When beta-Ga₂Se₃ [Cc, monoclinic] is calculated with DD-r²SCANH with spin-orbit coupling, the DD-r2SCANH minimum direct gap minus fundamental gap is 0.00 eV.